First-principles data

| Compound | Symmetry | Case | Method | Remark | Result |
|---|---|---|---|---|---|
| monoclinic zirconia | - | point defect Au_Zr, net magnetization 1 μB (q = +2), 0 μB (q = +1), metastable geometry for q = +1 | HSE06 hybrid DFT | - | configuration coordinate displacement ΔQ for the +2/+1 transition 2.40 amu^½ Å; maximum atomic displacement between charge states +2 and +1 0.13 Å |
| silicon (Si) | - | Cᵢ-Pt_Si complex, net magnetization 1 μB (q = +1), 0 μB (q = 0), metastable geometry for q = 0 | HISS | the same atoms are lower as another defect | configuration coordinate displacement ΔQ for the +1/0 transition 1.13 amu^½ Å; maximum atomic displacement between charge states +1 and 0 0.07 Å |
| C | Fd-3m | S on C's site, net spin 0 μB at charge 0 and 1 μB at charge -1 | HSE06 hybrid DFT | - | configuration coordinate displacement ΔQ for the 0/-1 transition 0.60 amu^½ Å; maximum atomic displacement between charge states 0 and -1 0.08 Å |
| gallium arsenide (GaAs) | - | Va_As-B_Ga complex, total spin moment of 0 μB in the +3 charge state and 1 μB in the +2 charge state | HISS | one charge is never the lowest (negative U) | configuration coordinate displacement ΔQ for the +3/+2 transition 4.43 amu^½ Å; maximum atomic displacement between charge states +3 and +2 0.33 Å |